First-principles data

compound  symmetry  method  elastic-constant Debye temperature T_D [K]
LuCoH₃  Cmcm, no. 63  PBEsol  451.2
TlHgInBr₃Cl₃  P1, no. 1  PBEsol  101.7
Fe₅Ag₃PtNi  Pmm2, no. 25  PET-OMat-S (machine-learned potential)  243.6
Ca₂CuF₈  C2/m, no. 12  PBEsol  334.2
TiTaNbRh  P4mm  PBEsol  335.1
Ge₃Si₂C  P3m1, no. 156  PBEsol  456.4
CsRbPtBi2  Cmcm  PET-OMat-S (machine-learned potential)  91.20
TaAlCoCu3  R3m  EAM (force field)  331.1